Simulation summary

| Compound | Space group | System | Method | Remark | Result |
|---|---|---|---|---|---|
| RbMg4PAs2 | P4/mmm | - | r2SCAN meta-GGA | - | lowest optical phonon at the zone centre (negative if imaginary) 42.75 cm⁻¹ |
| Co2Mo3Fe9 | Amm2 | at 5 GPa | r2SCAN meta-GGA | doubtful | density of states within about 0.4 eV of the Fermi level 0.611 states/eV per atom; spin polarisation near the Fermi level 5.95 %; largest spin moment on one atom 3.037 μB |
| Au6MnTi | C2/m | - | PBEsol+DMFT | - | largest lasting moment of a d shell in the paramagnet 3.916 μB; largest instantaneous moment of a d shell 3.990 μB |
| KScBi2O6 | R3 | R3 order with 25% unlike pairs | r2SCAN meta-GGA | - | volume 14.3 Å³ per atom |